First-principles data

Li4Ni3F12 (space group R-3) / r²SCAN+U (remark: the magnetic order is undecided) / magnetization M: 0.21 μ_B/atom
NaMgP (space group P-43m) / HSEsol / calculated bandgap: 2.47 eV
CaCr2Li2O8 (space group P-3, #147) / r2SCAN / heat of formation: -2.30 eV per atom
CrCs3F9Mo (space group R3m, #160) / PBE / maximum on-site magnetic moment: 1.97 μB / saturation magnetic polarisation Js: 0.00 T
Cr2O8V5 (space group C2/m, #12) / r²SCAN+U / maximum on-site magnetic moment: 2.38 μB / saturation magnetic polarisation Js: 0.22 T / energy by which FM order is favored over the best competing order: -208 meV per magnetic atom
tetragonal double perovskite Ba2O6TaY / r²SCANh / heat of formation: -3.49 eV per atom
BNa3O3 (space group P-1, #2) / HSE06 / calculated smallest direct gap: 4.92 eV
V2ReOs2Al (space group P-3m1) / r2SCAN / heat of formation: -0.52 eV per atom